DFT results

Within r²SCAN, MoN in P63/mmc is found to have a lattice constant a of 2.846 Å, a lattice constant c of 11.39 Å, a density of 9.142 g/cm³, a mean distance to the nearest neighbour of 2.156 Å, a shortest distance from Mo to its first shell of neighbours of 2.137 Å and a longest distance from Mo to its first shell of neighbours of 2.212 Å. When MoN (hexagonal) is measured, the density is 9.18 g/cm³ (theoretical (full) density).

1T-chromium disulfide was studied in rev-vdW-DF2, where its volume equals 17 Å³/atom.

the sodium neodymium bismuth iodide NaNdBiI in P4/mmm was studied in MACE-MPA-0 (machine-learned potential), where its volume equals 35 Å³/atom.

the cesium rubidium oxide Cs3Rb5O4 in Cm (ordered, space group Cm, 42% unlike pairs) was studied in HSE06+D3(BJ), where its calculated band gap equals 1.5 eV.

Within GGA-PBEsol, a 2D sheet of hafnium zirconium titanium sulfide Hf2ZrTi2S10 is found to have an ionization energy of 6.1 eV.

Within GFN1-xTB (tight binding), Ga3NO3 in P63/m (+2.4% biaxial strain in the (10-10) plane) is found to have an energy relative to the unstrained cell of 7.329 meV/atom and a mean in-plane stress, positive in tension of 3.424 GPa.

Nb2AsP in Imm2 (-0.75% biaxial strain parallel to (001)) was studied in WC, where its density of states within about 0.2 eV of the Fermi level equals 0.182 states/eV per atom.

Zn3Hg3S3TeSe2 in P31m was studied in PET-OMAD-S (machine-learned potential), where its elastic constant C44 equals 16.08 GPa, its Poisson's ratio (Hill average) equals 0.349, its longitudinal speed of sound in a polycrystal equals 3.541 km/s, its transverse speed of sound in a polycrystal equals 1.703 km/s and its elastic Debye temperature equals 195.9 K.

Within rev-vdW-DF2, 2H-tungsten(IV) sulfide in P63/mmc is found to have a calculated smallest direct gap of 1.794 eV. In the lab, it shows a smallest direct gap of 1.98 eV (300 K, A exciton transition energy, exciton binding not added).

Within MACE-MPA-0 (machine-learned potential), the magnesium mercury zinc oxide Mg2HgZnO4 in P4mm (ordered, space group P4mm, 57% unlike pairs) is found to have a volume of 12 Å³/atom.

Li4CaSe2I2 in P4/mmm was studied in PBE+D3, where its bulk modulus equals 26 GPa.

Within GGA-PBEsol, the indium aluminum oxide InAl3O6 in R32 (-2% biaxial strain parallel to (0001)) is found to have a strain normal to the (0001) plane of 1.276 %.

Ga2Al3BN6 in Cm was studied in GGA-PBE, where its volume equals 10 Å³/atom.

Within GGA-PBE, the titanium zirconium sulfide TiZrS4 in P-3m1 (remark: doubtful: it includes the strain energy of another functional's geometry) is found to have an energy of formation of -1.5 eV/atom.

CdMg3S3Te in P3m1 (+2% biaxial strain parallel to (0001)) was studied in r²SCAN, where its volume equals 26 Å³/atom.

Rb6PAs in P-6m2 was studied in PBE+D3(BJ) (remark: doubtful), where its density of states within about 0.2 eV of the Fermi level equals 0.077 states/eV per atom.

Within r²SCAN, GaBN2 in R3m (5 GPa) (remark: without LO-TO splitting) is found to have a top optical phonon of 1091 cm-1.

Within MACE-MPA-0 (machine-learned potential), the cerium hafnium oxide Ce2HfO6 in I4/mmm is found to have an energy relative to the P-3m1 structure of 12.85 meV/atom.

Within SevenNet-l3i5+D3(BJ) (machine-learned potential), the scandium yttrium aluminum oxide Sc2YAlO6 in P-6m2 is found to have a lowest optical phonon at the zone centre (negative if imaginary) of -152.1 cm⁻¹.

Within GGA-PBEsol, the magnesium cadmium fluoride Mg3CdF8 in Cmmm is found to have a lattice constant a of 6.696 Å, a lattice constant b of 6.779 Å, a lattice constant c of 6.360 Å, a density of 3.880 g/cm³, a mean distance to the nearest neighbour of 2.016 Å and a shortest distance from Mg to its first shell of neighbours of 1.977 Å.

the iron cobalt boride FeCoB2 in I-4m2 was studied in r²SCAN, where its density of states within about 0.2 eV of the Fermi level equals 0.313 states/eV per atom, its spin polarisation near the Fermi level equals -42.77 % and its largest spin moment on one atom equals 1.852 μB.

Within r²SCAN, Ga8SnGeO16 in P-1 (-1% biaxial strain parallel to (010)) is found to have a longest distance from Sn to its first shell of neighbours of 2.077 Å and a strain normal to the (010) plane of 1.167 %.

Within DFT-LDA, Cs2TlFeF6 in Fm-3m (+3.38% shear strain between [110] and [001]) is found to have a net moment of 0.5 μB/atom.

Within r²SCAN, the barium hafnium titanium oxide Ba3HfTi2O9 in Amm2 ([001] axis strained uniaxially by -2.4%) is found to have a mean electron mass of 1.68 m_e.

sodium hexafluoroarsenate(V) in Fm-3m was studied in GGA-PBEsol, where its static permittivity equals 4.

the calcium titanium platinum oxide Ca2TiPtO6 in C2/m (+1% biaxial strain parallel to (010)) was studied in GGA-PBEsol (remark: doubtful), where its hole mass (harmonic mean over directions) equals 2.880 m_e.

Within PET-MAD-S 1.6+D3(BJ) (machine-learned potential), the strontium zirconium titanium oxide Sr2ZrTiO6 in I4/m ([110] axis strained uniaxially by -2.25%) is found to have a volume of 13 Å³/atom.

Within r²SCAN, rutile HfO2 in P42/mnm (remark: doubtful: it includes the strain energy of another functional's geometry) is found to have an energy of formation of -3.9 eV/atom. Experiment gives HfO2 (monoclinic, P21/c) a formation enthalpy of -1144.7 kJ/mol (298 K).

the vanadium fluoride V2F in Fmmm was studied in GGA-PBEsol, where its density of states within about 0.2 eV of the Fermi level equals 0.812 states/eV per atom and its mean Fermi velocity equals 3.027 10⁵ m/s.

Within PET-OMat-S (machine-learned potential), a 2D sheet of CdGeI4 is found to have a lowest optical phonon at the zone centre (negative if imaginary) of 37.32 cm⁻¹.

tetragonal Ruddlesden-Popper Sr3Hf2O7 was studied in GGA-PBEsol, where its hole mass (harmonic mean over directions) equals 1.348 m_e.

In4PAs3 in Cm was studied in GGA-PBE, where its volume equals 29 Å³/atom.